Calculated properties

formula & symmetry & theory & birefringence within the layers \\
\hline
ClSeY & Pmmn & derived from perturbation theory for the dielectric response (r2SCAN) & 0.166 \\
Li2BrO2(ClO2) & Cm & derived from perturbation theory for the dielectric response (r2SCAN) & 0.316 \\
ordered Zr$_{0.5}$Ti$_{0.5}$S$_3$ & Pm & derived from perturbation theory for the dielectric response (r2SCAN) & 0.312 \\
BiPSe2S2 & P-1 & derived from perturbation theory for the dielectric response (r2SCAN) & 0.321 \\
FeOCl-type INZr & - & derived from perturbation theory for the dielectric response (r2SCAN) & 0.275 \\
FSeY & Pmmn & derived from perturbation theory for the dielectric response (r2SCAN) & 0.270 \\
C$_2$HgN$_2$S$_2$ & C2/m & derived from perturbation theory for the dielectric response (r2SCAN) & 0.634 \\
LiBr3·2H2O & P2/m & derived from perturbation theory for the dielectric response (r2SCAN) & 0.493 \\
Se$_3$Zr & P2$_1$/m & derived from perturbation theory for the dielectric response (r2SCAN) & 0.146 \\
InGaS2 & P-1 & derived from perturbation theory for the dielectric response (r2SCAN) & 0.339 \\
GaITe & Pnnm & derived from perturbation theory for the dielectric response (r2SCAN) & 0.055 \\
LiBr·H2O & Pmma & derived from perturbation theory for the dielectric response (r2SCAN) & 0.059 \\